Computed values

CaMgMo2N6 (P1), -1% biaxial strain in the (010) plane by PBEsol (remark: doubtful: it relaxed to a cell whose proportions differ from the given one's by over 8%) -> m_e* 0.72 m0
LiInGeSe₄ (#82) by r²SCAN -> m_e* 0.23 m0
Sn₂HfO₄ (#135) by r²SCAN -> m_e* 0.47 m0
C₁₆H₆Cl₂N₄ (#14), under 3 GPa pressure by r2SCAN+D3(BJ) -> m_e* 1.74 m0
Rb2BaSiSe4 (I-42m) by PBEsol+D3 -> m_e* 0.27 m0
K₅AuBi₂ (#166) by r²SCAN -> m_e* 0.17 m0
B₂SbAs (#8), [100] axis strained uniaxially by +3% by WC -> m_e* 0.28 m0
β-Ga2Se3 (Cc), +1.8% shear strain between [100] and [010] by PBEsol -> m_e* 0.13 m0
C10H6Cl2N2S2 (P-1) by r²SCAN -> m_e* 1.10 m0
CH₇P₇O₄ (#7), under 3 GPa pressure by LDA (remark: doubtful) -> m_e* 1.93 m0
Al₂In₄SbPAs₄ (#8) by r²SCAN -> m_e* 0.06 m0
face-centered cubic Xe by HSE12 -> m_e* 0.40 m0